DFT results

Q: What does r2SCAN meta-GGA give for Ag substituting for Pt in Pt2Sn3 [P63/mmc] (25% Ag)?
A: The lattice parameter a is 4.422 Å, the unit-cell parameter c is 13.19 Å, the doped-site bond distance d_avg, averaged over the 8 nearest neighbours is 2.909 Å and the relative change in volume per atom is 3.420 %.

Q: What does r2SCAN meta-GGA give for tetragonal Sr2Pd2Ag [P4/mbm, tetragonal]?
A: The lattice parameter a is 7.594 Å, the unit-cell parameter c is 4.277 Å, the calculated density is 6.677 g cm⁻³, the mean distance to the closest neighbouring atom is 2.903 Å and the shortest interatomic distance is 2.759 Å.

Q: What does r2SCAN meta-GGA give for orthorhombic V12CuGe3 [Pmmm, orthorhombic]?
A: The lattice parameter a is 4.723 Å, the unit-cell parameter b is 4.733 Å and the unit-cell parameter c is 9.419 Å.

Q: What does r2SCAN meta-GGA give for monoclinic Sb3Te2Se2 [C2/m, monoclinic]?
A: The lattice parameter a is 14.15 Å, the unit-cell parameter b is 4.227 Å, the unit-cell parameter c is 7.426 Å and the ∠(a, c) of the conventional cell is 95.32 °.

Task: estimate the r2SCAN meta-GGA result for rhombohedral Mn3GaC [R-3m, rhombohedral].
Answer: lattice parameter a 5.618 Å and unit-cell parameter c 6.877 Å

Q: What does r2SCAN meta-GGA give for tetragonal RhAuCu2 [P4/mmm, tetragonal]?
A: The lattice parameter a is 2.782 Å, the unit-cell parameter c is 7.063 Å, the calculated density is 12.97 g cm⁻³, the mean distance to the closest neighbouring atom is 2.615 Å and the shortest interatomic distance is 2.586 Å.

Task: estimate the r2SCAN meta-GGA result for substitutional As on the S site (next to 2 Hg and 2 Zn) in monoclinic MgHg3Zn2S6 [Cm, monoclinic] (site fraction 1/18).
Answer: lattice parameter a 15.08 Å, unit-cell parameter b 4.022 Å, unit-cell parameter c 9.561 Å, doped-site bond distance d_avg, averaged over the 4 nearest neighbours 2.505 Å and relative change in volume per atom 0.677 %

Task: estimate the r2SCAN meta-GGA result for monoclinic ordered Cd0.8Zn0.2Se0.4Te0.6 [C2, monoclinic].
Answer: lattice parameter a 6.299 Å, unit-cell parameter b 31.48 Å and unit-cell parameter c 4.454 Å

Q: What does r2SCAN+D3(BJ) give for substitutional Sb on the S site (site 3 of 3) in trigonal TiPtS3Se [P3m1, trigonal] (site fraction 1/12)?
A: The lattice parameter a is 3.553 Å, the unit-cell parameter c is 10.86 Å, the doped-site bond distance d_avg, averaged over the 3 nearest neighbours is 2.824 Å and the relative change in volume per atom is -0.467 %.

Task: estimate the r2SCAN meta-GGA result for substitutional Zr on the Sr site in tetragonal SrCu2O2 [I41/amd, tetragonal] (site fraction 1/6).
Answer: lattice parameter a 5.491 Å, unit-cell parameter c 9.655 Å, doped-site bond distance d_avg, averaged over the 6 nearest neighbours 2.143 Å and relative change in volume per atom -0.372 %

Q: What does r2SCAN meta-GGA give for substitutional Au on the Pd site (next to 8 Pd and 4 Pt) in tetragonal Pt2Pd3 [I4/mmm, tetragonal] (site fraction 1/15)?
A: The lattice parameter a is 2.776 Å, the unit-cell parameter c is 19.62 Å, the doped-site bond distance d_avg, averaged over the 12 nearest neighbours is 2.794 Å and the relative change in volume per atom is 0.681 %.

Task: estimate the r2SCAN meta-GGA result for ZrWTi3C5 [R3m].
Answer: lattice parameter a 3.117 Å and unit-cell parameter c 38.26 Å

Q: What does HSE06 hybrid DFT give for monoclinic Ga5N3As2 [C2, monoclinic]?
A: The lattice parameter a is 10.95 Å, the unit-cell parameter b is 4.961 Å, the unit-cell parameter c is 7.780 Å, the calculated density is 5.936 g cm⁻³, the mean distance to the closest neighbouring atom is 2.066 Å and the ∠(a, c) of the conventional cell is 134.3 °.

Q: What does r2SCAN meta-GGA give for tetragonal Mg2Sn5 [P4/mbm, tetragonal]?
A: The lattice parameter a is 10.44 Å and the unit-cell parameter c is 3.259 Å.

Task: estimate the r2SCAN meta-GGA result for substitutional W on the Nb site in hexagonal Ta2NbN3 [P-6, hexagonal] (site fraction 1/6).
Answer: lattice parameter a 5.210 Å, unit-cell parameter c 2.911 Å, doped-site bond distance d_avg, averaged over the 6 nearest neighbours 2.152 Å and relative change in volume per atom -0.317 %

Task: estimate the HSE06 hybrid DFT result for Te substituting for Br (4-fold site) in Cs2Li3Br5 [C2/m] (1 in 15).
Answer: lattice parameter a 15.66 Å, unit-cell parameter b 4.459 Å, unit-cell parameter c 10.19 Å, average distance from the dopant site to its nearest neighbor 2.712 Å and relative change in volume per atom 1.567 %